compound, space group, system, theory, remark, electron band mass [m0]
Ag3Bi2SbSe6, P-3m1, -, r²SCAN, doubtful: the gap is so narrow that the bands may be inverted, 0.18
KLaHf2O6, Amm2, -, r²SCAN, -, 0.66
KLiTaNbSe6, R3, -, PBEsol, -, 0.44
Cs6CuAgO2, P-6m2, biaxially strained by -1.5% in the (0001) plane, r²SCAN, -, 0.62
ordered In0.5Al1.5O3, Cm, -, LDA, -, 0.33
SnPS3, -, two-dimensional structure, optB86b-vdW, -, 0.64
NaScHf2O6, I-42m, -, PW91, doubtful, 4.34
Sn2GeSiO8, Cmmm, "uniaxial strain ∥ [010]: +1.5%, transverse dimensions constant", PBEsol, doubtful: the differences between the cells may be largely numerical noise or rounding, 0.22
Zn2Cd2SeTe3, C2, -, PBE, -, 0.08
CsCl-type RbBr, Pm-3m, "uniaxial strain ∥ [110]: +2.25%, transverse dimensions constant", PBEsol, -, 0.31
ordered WS0.75Se1.25, P3m1, biaxially strained by -1% in the (0001) plane, PBE+D3(BJ), -, 0.48
Pb2GaNbO6, Amm2, -, PBEsol, doubtful, 2.18